{"compound": "the reaction Ir(hfac)(CO)2(g) + 5 NH3(g) → Ir(s) + 2 CO2(g) + 5 HCN(g) + 5/2 H2(g) + 6 HF(g)", "system": "hfac: hexafluoroacetylacetonate", "method": "ωB97M-V with measured sublimation enthalpies", "remark": "this method missed its lab check", "reaction enthalpy ΔH at T = 298 K [eV]": 4.46}
{"compound": "overall deposition reaction Ti(CH₃)Cl₃(g) + 2 SiH₄(g) → TiSi₂(s) + 2 H₂(g) + CH₄(g) + 3 HCl(g)", "method": "ωB97M-V with measured sublimation enthalpies and rev-vdW-DF2's formation energy of the solid", "remark": "this method missed its lab check", "reaction enthalpy ΔH at T = 298 K [eV]": 0.10}
{"compound": "reaction Ni(acac)2(g) + 23/2 O2(g) → Ni(s) + 10 CO2(g) + 7 H2O(g)", "system": "acac: acetylacetonate", "method": "ωB97M-V with measured sublimation enthalpies", "remark": "this method missed its lab check", "reaction enthalpy ΔH at T = 298 K [eV]": -49.55}
{"compound": "the reaction WCl5(g) + 5/4 CH3OH(g) → W(s) + 5/4 CO(g) + 5 HCl(g)", "method": "ωB97M(2) with measured sublimation enthalpies", "remark": "the same calculation in ωB97M-V missed its lab check", "reaction enthalpy ΔH at T = 298 K [eV]": 1.47}
{"compound": "reaction Sc(Me-amd)3(g) + SiH4(g) → ScSi(s) + 3 C2H2(g) + 6 HCN(g) + 19/2 H2(g)", "system": "Me-amd: N,N'-dimethylacetamidinate", "method": "ωB97M-V with measured sublimation enthalpies and rev-vdW-DF2's formation energy of the solid", "remark": "this method missed its lab check", "reaction enthalpy ΔH at T = 298 K [eV]": 18.04}
{"compound": "the reaction Mo(CH2CHCH2)Cp(CO)2(g) + 14/3 O3(g) → Mo(s) + 6 CO2(g) + 4 CO(g) + 5 H2(g)", "method": "ωB97M(2) with measured sublimation enthalpies", "remark": "the same calculation in ωB97M-V missed its lab check", "reaction enthalpy ΔH at T = 298 K [eV]": -35.38}